1. AuIn5Te8 (space group C2), (001) surface, ending in InTe2 over Te, from the bulk band edges: HSE electron affinity 4.26 eV
2. B2 F10 H1 Pr1 (space group #11), (001) slab, terminated by a half layer of F, with F beneath, from the bulk band edges: HSE (remark: 4f levels left out) electron affinity 2.50 eV
3. Ba1 O17 Sc4 Si5 (space group #11), (010) slab, terminated by a half layer of O, with ScO beneath, from the bulk band edges: r²SCAN electron affinity 2.93 eV
4. Cd2OSe (space group I-42d), (102) surface, ending in Cd over Cd2O2Se2, from the bulk band edges: HSE electron affinity 5.32 eV
5. Cs1 Fe2 Se3 (space group #63), (130) slab, Se-terminated, with Se beneath, from the bulk band edges: HSE electron affinity 3.75 eV
6. Ba1 Ni2 S4 (space group #11), (001) slab, S-terminated, with 2 S beneath, from the bulk band edges: HSE electron affinity 4.97 eV
7. FeB2O4 (space group P-1), (001) surface, ending in O over B, from the bulk band edges: r2SCAN+U electron affinity 3.09 eV
8. Ba2 Ca1 O6 Si2 (space group #166), (0001) slab, Si-terminated, with Ba beneath, from the bulk band edges: HSE electron affinity 1.26 eV
9. Cd2Ge2AsP3 (space group C2), (11-1) surface, ending in P over CdGe, from the bulk band edges: r²SCAN electron affinity 4.24 eV
10. RhSbP (space group P21/c), (100) surface, ending in Sb over Rh, from the bulk band edges: HSE electron affinity 4.27 eV
11. CaCoTe2O8 (space group Cmmm), (111) surface, ending in half a plane of CoO2 over O, from the bulk band edges: r2SCAN+U electron affinity 5.96 eV
12. Cr1 Ga1 O6 Ta1 (space group #102), (110) slab, terminated by 3 O, with Ga2Cr2Ta2O6 beneath, from the bulk band edges: HSE electron affinity 6.04 eV
13. Ga2 Ni1 Se4 (space group #164), (0001) slab, Se-terminated, with Ga beneath, from the bulk band edges: HSE electron affinity 3.74 eV
14. rock-salt AlN, (110) slab, AlN-terminated, with AlN beneath, from the bulk band edges: HSE electron affinity -0.22 eV [measured: AlN (P63mc): electron affinity = 1.9 eV]
15. Ca2 O6 Ru1 Sc1 (space group #14), (10-1) slab, O-terminated, with O and O beneath, from the bulk band edges: r²SCAN electron affinity 4.49 eV
16. wurtzite MgSe (space group #186), (10-10) slab, MgSe-terminated, with MgSe beneath, from the bulk band edges: r2SCAN+rVV10 electron affinity 3.29 eV
17. low quartz (SiO2), (0001) slab, O-terminated, with Si beneath, from the bulk band edges: r²SCAN electron affinity 3.88 eV [measured: SiO2 (phase not stated): electron affinity = 0.9 eV]
18. orthorhombic CrVO4 (space group #63), (001) slab, terminated by a half layer of Cr, with O beneath, from the bulk band edges: HSE electron affinity 3.68 eV
19. cubic K2Sn2O3, (100) slab, O-terminated, with Sn4O2 beneath, from the bulk band edges: HSE (remark: The ionisation energy lies outside the usual range, so it may be wrong) electron affinity 1.60 eV
20. BaGa2O4 (space group P6322), (10-10) surface, ending in Ga2O3 over Ga2O3, from the bulk band edges: r²SCAN electron affinity 3.43 eV
21. Cs1 S2 Sb1 (space group #14), (010) slab, S-terminated, with Sb beneath, from the bulk band edges: r2SCAN+rVV10 electron affinity 3.65 eV
22. Ge3 Si13 (space group #1), (-211) slab, GeSi7-terminated, with Ge2Si6 beneath, from the bulk band edges: r²SCAN electron affinity 4.39 eV
23. Ba1 Nb2 O6 (space group #55), (010) slab, terminated by a half layer of Ba, with O beneath, from the bulk band edges: r²SCAN electron affinity 2.74 eV
24. O5 Si1 V2 (space group #70), (011) slab, terminated by a half layer of V, with O beneath, from the bulk band edges: r2SCAN+U electron affinity 4.20 eV
25. Ag2 Ga1 In1 Te4 (space group #82), (001) slab, terminated by a half layer of AgGa, with 2 Te beneath, from the bulk band edges: HSE electron affinity 3.67 eV
26. M-type LuTaO4 (space group #15), (11-1) slab, O-terminated, with Lu beneath, from the bulk band edges: r²SCAN electron affinity 1.25 eV
27. As2 Cu3 O8 (space group #2), (011) slab, Cu-terminated, with O beneath, from the bulk band edges: HSE electron affinity 4.09 eV
28. O2 Rb1 Sc1 (space group #166), (10-14) slab, O-terminated, with RbSc beneath, from the bulk band edges: HSE electron affinity -0.46 eV
29. In1 Mo1 O4 (space group #164), (0001) slab, terminated by a half layer of In, with O beneath, from the bulk band edges: HSE electron affinity 3.45 eV
30. 6H-Ba3Cr2MoO9, (10-12) slab, terminated by Ba (out of BaO2), with a half layer of Ba, 2 O (out of BaO2) and Cr beneath, from the bulk band edges: HSE electron affinity 1.81 eV
31. Cd1 Cu2 S3 Se1 Sn1 (space group #8), (20-1) slab, Cu2SeS-terminated, with CdSnS2 beneath, from the bulk band edges: HSE electron affinity 5.16 eV
32. Rb4P2S6·6H2O (space group #14), (010) slab, terminated by 2 H (out of SH2), with O (out of RbO), Rb (out of RbO), S (out of SH2), Rb, H, HO, S, O, S, H, H, 2 P, H, H, S, O, S, HO, H, Rb, SH2, RbO, RbO, SH2 and Rb beneath, from the bulk band edges: r²SCAN electron affinity 1.51 eV